Calculated properties

[DFT-LDA] (Sc, F) co-substituted perovskite SrTiO3 (1 Sc on Ti sites and 1 F on O sites per 4 formula units), minimum-energy configuration among those sampled, fully optimized, Pm symmetry, a ≤ b ≤ c in pseudocubic notation, monodomain, clamped-cell response at 0 K (remark: the same calculation in r2SCAN+rVV10 missed its lab check; functionals disagree on how polar it is; the cell is polar, so this may be a frozen ferroelectric's response; omits the quantum motion that keeps real SrTiO3 non-polar): differential permittivity along a averaged over fields from −1 to +1 MV/cm = 92.6, P(1 MV/cm) − P(0) along a in the stiffer sense = 7.63 μC/cm2, stored energy density ∫E dP from 0 to 1 MV/cm along a, in the stiffer sense = 3.54 J/cm³, induced dipole moment per unit volume along a at 1 MV/cm (softer bias polarity) = 8.59 μC/cm2, energy-storage density W at E = 1 MV/cm (E ∥ a, softer sense) = 4.03 J/cm³